Computed values

Formula	Space group	Theory	Plasma frequency [eV]	Rms Fermi velocity [×10⁵ m/s]	Resistivity times mean free path [×10⁻¹⁶ Ω m²]
HfNiIrAl	F-43m	r2SCAN meta-GGA	0.39	1.87	669